Calculated properties

| Compound | Theory | Result |
|---|---|---|
| Mg-doped GaP (1.2×10¹⁶ cm⁻³) under +0.44% strain | effective-mass theory with HSE06 parameters and dopant level | BE 45.2 meV; square root of the mean-square radius 2.49 nm |
| Be-doped GaP (5×10¹⁶ cm⁻³) under +0.39% strain | VASP (PBEsol) | BE 45.3 meV; square root of the mean-square radius 2.52 nm; impurity freeze-out temperature 143 K |
| InP:Zn (N_Zn = 1×10¹⁵ cm⁻³, ε = +0.6%) | effective-mass theory with HSE06 parameters and dopant level | BE 36.0 meV |
| InP:Cd (N_Cd = 1.2×10¹⁵ cm⁻³, ε = +0.52%) | effective-mass theory with HSE06 parameters and dopant level | BE 40.4 meV; square root of the mean-square radius 2.52 nm |
| +0.4%-strained Si with Ga doping of 1 × 10¹⁵ cm⁻³ | VASP (r²SCAN) | BE 42.0 meV; impurity freeze-out temperature 79.0 K |
| GaAs with 1.5×10¹⁴ cm⁻³ Ge at +0.4% strain | effective-mass theory with HSE06 parameters and dopant level | BE 27.9 meV; square root of the mean-square radius 3.48 nm |
| InP with 1×10¹⁷ cm⁻³ Ge at +0.32% strain | VASP (PBEsol) | BE 76.6 meV; square root of the mean-square radius 1.66 nm; impurity freeze-out temperature 226 K |
| InP subjected to +0.6% strain with Be impurities at a density of 4×10¹³ cm⁻³ | VASP (r²SCAN) | BE 34.0 meV; square root of the mean-square radius 2.92 nm |
| B-doped Si with a dopant concentration of 7.5×10¹⁴/cm³ and +0.6% strain | VASP (PBEsol) | BE 32.9 meV; square root of the mean-square radius 3.15 nm; impurity freeze-out temperature 63.7 K |
| Cd-doped GaP (3×10¹⁶ cm⁻³) under +0.32% strain | VASP (PBEsol) | BE 61.6 meV; square root of the mean-square radius 1.98 nm; impurity freeze-out temperature 160 K |